Simulation summary

| Compound | Space group | Method | Result |
|---|---|---|---|
| SrGeCO | R3m, rhombohedral | DFT-PBEsol | near-Fermi-level density of states (DOS, window half-width ≈ 0.2 eV) 1.156 states/eV per atom; mean Fermi velocity ⟨vF⟩ 1.740 10⁵ m/s |
| AuIn | R-3m, rhombohedral | DFT-r2SCAN | near-Fermi-level density of states (DOS, window half-width ≈ 0.2 eV) 0.340 states/eV per atom |